Calculated properties

At the PBE level, S1 Se3 Te1 Zn5 (Imm2, No. 44) (-0.8% (001) biaxial strain) shows a maximum distance from Se to its first-shell neighbors of 2.485 Å and a lattice strain perpendicular to the (001) planes of 0.903 %.
At the PBE+D3(BJ) level, Hf2 Se6 Zr1 (P-31m, No. 162) shows a lattice parameter along the a axis of 6.445 Å, a c of 6.067 Å, a crystal density of 7.015 g/cm3, an average nearest-neighbour interatomic distance of 2.668 Å, a minimum distance from Zr to its nearest neighbors of 2.686 Å and a maximum distance from Zr to its first-shell neighbors of 2.686 Å.